DFT results

According to LDA, Ga2Ir (10-10) (P-62m, no. 189) (18.4 Å slab) has a density of states within about 0.2 eV of the Fermi energy of 0.390 states/eV per atom.
According to PBEsol, a neutral Bi-on-Ag antisite defect (Bi_Ag) (site 2 of 2) in Ag3BiTe4 (C2/m, no. 12) (periodic cell with 24 atoms) has a density of states within about 0.4 eV of the Fermi energy of 0.399 states/eV per atom.
At the r²SCAN level, Fe2Ni2PdPt2 (C2/m, no. 12) shows an enthalpy of formation of -0.18 eV/atom.
According to AM05, IrO7Y3 (Cmcm, no. 63) has a density of states within about 0.4 eV of the Fermi energy of 0.407 states/eV per atom, a spin polarisation near the Fermi level of -30.02 % and a maximum spin magnetic moment on a single atom of 1.011 μ_B.